Calculations on a free-standing (-111) film of 6 cation layers cut from monoclinic (P21/c) Hf0.5Zr0.5O2 (Hf and Zr in alternate planes, 2×1 cell, bare, doped with 1 Si for Hf per 88 Å² cell, dopants in the second cation layer) with r2SCAN+rVV10 (remark: not checked against measurements) yield a mean effective co-ordination number of silicon of 3.9, a mean silicon bond length ⟨d⟩ of 1.673 Å, an average q_Bader(Si) of 3.19 e and a mean bond-vector change far from the dopant atoms of 0.02 Å.
With r2SCAN+rVV10, we obtain for a freestanding (-111)-oriented monoclinic ZrO2 (P21/c) thin film with a thickness of 6 cation layers (with 2 H2O taken up on each face, doped with 1 Si for Zr per 44 Å² cell, dopants in the middle layers) (remark: not checked against measurements) a mean effective co-ordination number of silicon of 4.0, a mean silicon bond length ⟨d⟩ of 1.668 Å, an average q_Bader(Si) of 3.19 e and a mean bond-vector change far from the dopant atoms of 0.06 Å.